Simulation summary

PBEsol gives SnGe₂SiO₈ (P4̄) a D_calc of 3.438 g/cm3, an average nearest-neighbor distance of 1.719 Å, an a-axis length of 5.070 Å, a lattice parameter c of 7.893 Å and an average nearest-neighbor distance at the 2-coordinate O site of 1.771 Å.

r2SCAN predicts that In₂Ga₃Sb₅ (indium gallium antimonide) (Imm2) has a D_calc of 5.563 g/cm3, an average nearest-neighbor distance of 2.688 Å, an a-axis length of 4.455 Å, a b of 22.33 Å, a lattice parameter c of 6.289 Å and an average nearest-neighbor distance at the 4-coordinate Sb site of 2.731 Å.

r2SCAN gives PbSi₂Ge (Cm) a D_calc of 5.540 g/cm3, an average nearest-neighbor distance of 2.458 Å, an a-axis length of 13.75 Å, a b of 4.134 Å, a lattice parameter c of 7.183 Å and a β angle of the conventional unit cell of 99.38 deg.

PBEsol gives LuInSe₂ (lutetium indium selenide) (Amm2) a D_calc of 8.208 g/cm3, an average nearest-neighbor distance of 2.767 Å, an a-axis length of 4.193 Å, a b of 3.941 Å, a lattice parameter c of 10.96 Å and an average nearest-neighbor distance at the 9-coordinate Lu site of 3.013 Å.

r2SCAN+D3(BJ) gives Hf2Zr2SeS4Te3 (Pm) a D_calc of 5.945 g/cm3, an average nearest-neighbor distance of 2.644 Å, an a-axis length of 6.481 Å, a b of 3.735 Å, a lattice parameter c of 13.08 Å and a β angle of the conventional unit cell of 94.67 deg.

r2SCAN+rVV10 gives boron monoselenide (R3m) a D_calc of 4.571 g/cm3, an average nearest-neighbor distance of 1.901 Å, an a-axis length of 3.239 Å, a lattice parameter c of 21.54 Å and an average nearest-neighbor distance at the 3-coordinate Se site of 2.092 Å.

r2SCAN+rVV10 predicts that beryllium dicarbide (P4₂/mnm) has a D_calc of 1.905 g/cm3, an average nearest-neighbor distance of 1.414 Å, an a-axis length of 3.349 Å, a lattice parameter c of 5.135 Å and an average nearest-neighbor distance at the 2-coordinate Be site of 1.743 Å.

r2SCAN predicts that Ba3Lu2Se6 (I4/mmm) has a D_calc of 5.639 g/cm3, an average nearest-neighbor distance of 2.814 Å, an a-axis length of 5.290 Å, a lattice parameter c of 26.00 Å and a Se-site bond distance averaged over the first neighbor shell of 2.683 Å.

HSE06 gives SiGeS₂Se₂ (P1) a D_calc of 3.476 g/cm3, an average nearest-neighbor distance of 2.199 Å, a mean Ge–neighbor distance (4 nearest neighbors) of 2.304 Å and a mean Si–neighbor distance (4 nearest neighbors) of 2.206 Å.

PBEsol gives the Zr-Ti-Os compound Zr₂TiOs₃ (P3̄m1) a D_calc of 13.64 g/cm3, an average nearest-neighbor distance of 2.730 Å, an a-axis length of 4.507 Å, a lattice parameter c of 5.541 Å, a mean Ti–neighbor distance (8 nearest neighbors) of 2.755 Å and a mean Zr–neighbor distance (8 nearest neighbors) of 2.768 Å.

r2SCAN predicts that Ga₄InN₄Sb (R3m) has a D_calc of 6.334 g/cm3, an average nearest-neighbor distance of 2.050 Å, an a-axis length of 3.183 Å, a lattice parameter c of 51.23 Å and an average nearest-neighbor distance at the 4-coordinate N site of 1.965 Å.

r2SCAN predicts that CdPt₂Si₂ (cadmium platinum silicide) (C2/m) has a D_calc of 10.96 g/cm3, an average nearest-neighbor distance of 2.516 Å, an a-axis length of 5.545 Å, a b of 6.849 Å, a lattice parameter c of 4.820 Å and a β angle of the conventional unit cell of 112.3 deg.

HSE06 predicts that gallium orthoniobate (I4̄m2) has a D_calc of 5.188 g/cm3, an average nearest-neighbor distance of 1.959 Å, an a-axis length of 3.804 Å, a lattice parameter c of 10.03 Å and an average nearest-neighbor distance at the 6-coordinate Ga site of 2.007 Å.

r2SCAN gives the Ta-Ni-Cu-Zn compound TaNiCuZn (F4̄3m) a D_calc of 11.65 g/cm3, an average nearest-neighbor distance of 2.574 Å, an a-axis length of 5.945 Å and an average nearest-neighbor distance at the 8-coordinate Ta site of 2.574 Å.

r2SCAN gives CsKBi₂O₄ (cesium potassium bismuth oxide) (C2) a D_calc of 6.069 g/cm3, an average nearest-neighbor distance of 2.273 Å, an a-axis length of 8.119 Å, a lattice parameter c of 5.965 Å, a β angle of the conventional unit cell of 124.0 deg and a mean K–neighbor distance (6 nearest neighbors) of 3.011 Å.

PBEsol predicts that the Ca-La-Mg compound CaLa₂Mg (P4/mmm) has a D_calc of 4.230 g/cm3, an average nearest-neighbor distance of 3.446 Å, an a-axis length of 3.996 Å, a lattice parameter c of 8.412 Å and an average nearest-neighbor distance at the 8-coordinate Mg site of 3.364 Å.

r2SCAN gives Li₂InGaSe₄ (lithium indium gallium selenide) (I4̄2m) a D_calc of 4.352 g/cm3, an average nearest-neighbor distance of 2.470 Å, an a-axis length of 5.708 Å, a lattice parameter c of 12.05 Å and an average nearest-neighbor distance at the 4-coordinate Li site of 2.524 Å.

r2SCAN+rVV10 gives lithium zinc arsenide (R3̄m) a D_calc of 4.141 g/cm3, an average nearest-neighbor distance of 2.491 Å, an a-axis length of 4.125 Å, a lattice parameter c of 24.04 Å and an average nearest-neighbor distance at the 3-coordinate Zn site of 2.414 Å. In the lab, LiZnAs (zincblende, F-43m) shows a density of 4.58 g/cm³.

r2SCAN predicts that Al₅AsSb₄ (R3m) has a D_calc of 4.116 g/cm3, an average nearest-neighbor distance of 2.607 Å, an a-axis length of 4.299 Å and an average nearest-neighbor distance at the 4-coordinate Al site of 2.634 Å.

HSE06 predicts that Sr₄SeTe₃ (Cmmm) has a D_calc of 4.707 g/cm3, an average nearest-neighbor distance of 3.262 Å, an a-axis length of 9.331 Å, a b of 13.19 Å, a lattice parameter c of 4.659 Å and an average nearest-neighbor distance at the 6-coordinate Sr site of 3.297 Å.

r2SCAN gives Mg₄SSe₃ (Pm3̄m) (+1.6% uniaxial strain along [110]) a D_calc of 3.826 g/cm3, an average nearest-neighbor distance of 2.689 Å, a shortest bond length from Mg to its first coordination sphere of 2.689 Å, a longest center-to-vertex distance in the Mg coordination polyhedron of 2.718 Å and an avg. transverse strain ε_T of -0.334 %.

r2SCAN predicts that SrCa2Te3 (P-3m1) has a D_calc of 4.461 g/cm3, an average nearest-neighbor distance of 3.225 Å, an a-axis length of 4.587 Å, a lattice parameter c of 11.25 Å and an average nearest-neighbor distance at the 6-coordinate Te site of 3.245 Å.

r2SCAN gives Ta₂RhSi₂ (tantalum rhodium silicide) (P4/mbm) a D_calc of 11.73 g/cm3, an average nearest-neighbor distance of 2.453 Å, an a-axis length of 6.247 Å, a lattice parameter c of 3.779 Å and an average nearest-neighbor distance at the 15-coordinate Ta site of 2.931 Å.

r2SCAN gives CoAg3C6As6 (P-31m) a D_calc of 3.929 g/cm3, an average nearest-neighbor distance of 1.855 Å, a lattice parameter c of 8.149 Å and an As-site bond distance averaged over the first neighbor shell of 1.699 Å.